First-principles data

When conduction-band electrons in Cu2InGaS4 (I-4) is calculated with HSE06 with spin–orbit coupling, the S (600 K, doping 1e+18 cm⁻³) is -366 uV/K, the S (600 K, doping 1e+19 cm⁻³) is -181 uV/K and the S (600 K, doping 1e+20 cm⁻³) is -58 uV/K.
We ran r2SCAN with spin–orbit coupling on conduction-band electrons in LaBiS3 (P21/m) (remark: The undoped crystal's own electrons and holes change the coefficient by 10 μV/K or more up to 10¹⁸ per cm³ at 900 K, and the second set's often at heavier doping and lower temperature too. Those values hang on the gap, and on giving electrons and holes the same relaxation time. r2SCAN usually makes a gap too narrow. HSE06 gives these bands a gap of 1.32 eV) and found that its S (600 K, doping 1e+18 cm⁻³) is -538 uV/K, its S (600 K, doping 1e+19 cm⁻³) is -342 uV/K, its S (600 K, doping 1e+20 cm⁻³) is -166 uV/K and its S (600 K, doping 1e+21 cm⁻³) is -42 uV/K.
We ran HSE06 with spin–orbit coupling on hole transport in Ca3Zr2O7 (Cmcm) and found that its S (600 K, doping 1e+18 cm⁻³) is 757 uV/K, its S (600 K, doping 1e+19 cm⁻³) is 559 uV/K, its S (600 K, doping 1e+20 cm⁻³) is 365 uV/K and its S (600 K, doping 1e+21 cm⁻³) is 192 uV/K.
When hole transport in Ca2Mg2GeSi (P4mm) is calculated with HSE06 with spin–orbit coupling, the S (600 K, doping 1e+18 cm⁻³) is 218 uV/K, the S (600 K, doping 1e+19 cm⁻³) is 414 uV/K, the S (600 K, doping 1e+20 cm⁻³) is 242 uV/K and the S (600 K, doping 1e+21 cm⁻³) is 67 uV/K.
When hole transport in AgTiF5 (Immm) is calculated with r2SCAN with spin–orbit coupling, the S (600 K, doping 1e+18 cm⁻³) is 822 uV/K, the S (600 K, doping 1e+19 cm⁻³) is 624 uV/K, the S (600 K, doping 1e+20 cm⁻³) is 426 uV/K and the S (600 K, doping 1e+21 cm⁻³) is 227 uV/K.
When hole transport in alpha-CuGaO2 is calculated with HSE06 with spin–orbit coupling, the S (600 K, doping 1e+18 cm⁻³) is 840 uV/K, the S (600 K, doping 1e+19 cm⁻³) is 641 uV/K, the S (600 K, doping 1e+20 cm⁻³) is 443 uV/K and the S (600 K, doping 1e+21 cm⁻³) is 244 uV/K.
We ran r2SCAN with spin–orbit coupling on conduction-band electrons in TlI-type TlBr and found that its S (600 K, doping 1e+18 cm⁻³) is -543 uV/K, its S (600 K, doping 1e+19 cm⁻³) is -347 uV/K, its S (600 K, doping 1e+20 cm⁻³) is -171 uV/K and its S (600 K, doping 1e+21 cm⁻³) is -53 uV/K.
We ran r2SCAN with spin–orbit coupling on electrons in In3AlO6 (R-3) and found that its S (600 K, doping 1e+18 cm⁻³) is -405 uV/K, its S (600 K, doping 1e+19 cm⁻³) is -215 uV/K and its S (600 K, doping 1e+20 cm⁻³) is -72 uV/K.
We ran r2SCAN with spin–orbit coupling on holes in CdCl2 (R-3m) and found that its S (600 K, doping 1e+18 cm⁻³) is 858 uV/K, its S (600 K, doping 1e+19 cm⁻³) is 660 uV/K, its S (600 K, doping 1e+20 cm⁻³) is 461 uV/K and its S (600 K, doping 1e+21 cm⁻³) is 265 uV/K.
When holes in Lu4Zr3O12 (P-1) is calculated with r2SCAN with spin–orbit coupling (remark: The holes are so heavy that they may hop rather than move in bands, which the calculation assumes), the S (600 K, doping 1e+18 cm⁻³) is 834 uV/K, the S (600 K, doping 1e+19 cm⁻³) is 635 uV/K, the S (600 K, doping 1e+20 cm⁻³) is 437 uV/K and the S (600 K, doping 1e+21 cm⁻³) is 241 uV/K.
When electrons in HgC4N3H5Cl2 (P21/m) is calculated with HSE06 with spin–orbit coupling, the S (600 K, doping 1e+18 cm⁻³) is -592 uV/K, the S (600 K, doping 1e+19 cm⁻³) is -395 uV/K, the S (600 K, doping 1e+20 cm⁻³) is -207 uV/K and the S (600 K, doping 1e+21 cm⁻³) is -69 uV/K.
When electrons in ScAl(BO3)2 (R-3) is calculated with HSE06 with spin–orbit coupling, the S (600 K, doping 1e+18 cm⁻³) is -805 uV/K, the S (600 K, doping 1e+19 cm⁻³) is -607 uV/K, the S (600 K, doping 1e+20 cm⁻³) is -409 uV/K and the S (600 K, doping 1e+21 cm⁻³) is -216 uV/K.